DFT results

| Crystal | System | Method | Remark | Result |
|---|---|---|---|---|
| tetragonal (P42/nmc) Hf0.5Zr0.5O2 with Sc on 6.25% of the cation sites and Cl on 3.12% of the anion sites | stress-free, one quasi-random Hf15Zr15Sc2O62Cl2 cell | r2SCAN+rVV10 | the tetragonal cell is distorted, and is tetragonal only on average | effective CN of Sc 6.2; mean bond distance of Sc to its bonded neighbours 2.153 angstrom; effective CN of Hf 6.4; mean bond distance of Hf to its bonded neighbours 2.133 angstrom; effective CN of Zr 6.6; mean bond distance of Zr to its bonded neighbours 2.146 angstrom |
| Sc,H-codoped polar orthorhombic Hf0.5Zr0.5O2 (Pca2₁) with Sc on 6.25% of cation sites and H on 3.12% of anion sites | relaxed lattice parameters and positions (zero stress), one Hf15Zr15Sc2O62H2 SQS, no configurational averaging | r2SCAN+rVV10 | - | effective CN of Sc 6.9; mean bond distance of Sc to its bonded neighbours 2.152 angstrom; effective CN of Hf 6.8; mean bond distance of Hf to its bonded neighbours 2.130 angstrom; effective CN of Zr 6.7; mean bond distance of Zr to its bonded neighbours 2.143 angstrom |
| HfO2 + 6.25 at.% Sc (cation basis), orthorhombic Pbca, antipolar, with 1.56% of O sites empty to balance the dopant charge | epitaxially strained to the (111) plane of the polar phase at 0% biaxial strain, in its own lowest-energy orientation, single Hf30Sc2O63 SQS | r2SCAN+rVV10 | - | effective CN of Sc 6.3; mean bond distance of Sc to its bonded neighbours 2.142 angstrom; effective CN of Hf 6.8; mean bond distance of Hf to its bonded neighbours 2.133 angstrom; effective CN of O 3.5; mean bond distance of O to its bonded neighbours 2.132 angstrom |